Simulation summary

At the r2SCAN+U level, NiLu2GeO6 [R-3] shows an electron density of states mass of 5.3 m_e, an effective density of conduction states at 300 K of 3e+20 per cm³, a distance to the next conduction band of its spin of 0.19 eV, a hole mass of 2.3 m_e, a hole density of states mass of 4.2 m_e and an effective density of valence states at 300 K of 2.2e+20 per cm³. According to r2SCAN meta-GGA, Co2La3Ge2 [Immm] has a magnetisation of 0.15 T and a spin polarisation at Fermi level of -10 %. According to r2SCAN+SOC, InK3I4 [Cmmm] has a valence spin splitting of 0.00 meV, a valence spin splitting coefficient α of 0.00 eV Å, a conduction spin splitting of 0.00 meV and a conduction spin splitting coefficient α of 0.00 eV Å. At the r2SCAN meta-GGA level, SrLa2ZrO6 [R3] shows an electron mass (in the ab plane) of 1.2 m_e and an electron mass (along c) of 0.63 m_e. At the r2SCAN+rVV10 level, C8H5ClO3 [P21/c] shows a nearest neighbours (H–O) of 1.00 Å, a nearest neighbours (C–H) of 1.08 Å, a nearest neighbours (C–O) of 1.22 Å, a nearest neighbours (C–C) of 1.39 Å and a nearest neighbours (C–Cl) of 1.73 Å. At the r2SCAN+SOC level, Pt4RhCo3 [Pmma] shows a magnetic anisotropy constant of 5.52 MJ/m³, a magnetic anisotropy energy of 1.3 meV per magnetic atom, a magnetic anisotropy field of 15 T, a magnetic hardness parameter of 2.87, a bound on the energy product of 167 kJ/m³ and a spin magnetisation of 0.92 T. At the r2SCAN meta-GGA level, MnVTa2 [P4/mmm] shows a resistivity times mean free path along worst axis of 8.17 ×10⁻¹⁶ Ω m². According to r2SCAN+rVV10, InCdPS [R3m] has a field gradient Vzz (P) of -1.54 ×10²¹ V/m², a field gradient's asymmetry (P) of 0.00, a field gradient Vzz (S) of 2.47 ×10²¹ V/m², a field gradient's asymmetry (S) of 0.00, a quadrupole coupling size (S) of 4.14 MHz and a highest NQR line (S) of 2.07 MHz.